According to GGA-PBE, K2TaSbO6 (R-3) (on the lattice of Ag2TaSbO6) has a mean distance to the nearest neighbour of 2.135 Å and a mean distance from the K site to its 3 nearest neighbours of 2.778 Å.